Computed values

near-interface C interstitial in the nitrided SiO₂/4H-SiC(112̄0) stack, 2.3 Å into the 4H-SiC from interface 2, bonded to 1 C + 1 N + 1 Si at charge +2, bonded to 4 Si at charge -1
functional: HISS
remark: one site in one model; the defect moves or rebonds away from this site; its depth differs with its charge; the same calculation in HSE06 missed its lab check
transition level above valence band of 4H-SiC (0/-1): 3.44 eV